First-principles data

compound  space group  case  theory  result
AuCrS2  No. 166  (11-20) surface plane, 5.3 Å thick  GGA-PBE  mean distance to the nearest neighbour 2.309 Å; distance between the film's outermost nuclei 3.548 Å; shortest distance between two atoms 2.276 Å
ordered Ge0.75Si0.25  No. 160  Sb dopant on a Ge site (next to 1 Ge and 3 Si), 1 in every 21 substituted  r²SCAN  lattice constant a 3.988 Å; lattice constant c 19.56 Å; mean distance from the doped site to its 4 nearest neighbours 2.616 Å; change in volume per atom 1.870 %